Within r2SCAN+rVV10//rev-vdW-DF2, the reaction cyclo[C(CH2CH3)CH2CH2CHCH]* → EtCpH* + H* on Ru(10-15) (EtCpH: 1-ethylcyclopentadiene) (remark: the same calculation in rev-vdW-DF2 missed its lab check) is found to have an activation barrier from the adsorbed reactant of 0.20 eV.
the reaction cyclo[C(CC)CCH(O)CCHCH]* → cyclo[CCCH(O)CCHCH]* + C2* on Mo(111) was studied in optB88-vdW//rev-vdW-DF2 (remark: the same calculation in rev-vdW-DF2 missed its lab check; the saddle has no imaginary mode on a rigid slab; the barrier may be too low, as DFT didn't follow the whole path), where its activation barrier from the adsorbed reactant equals 0.93 eV.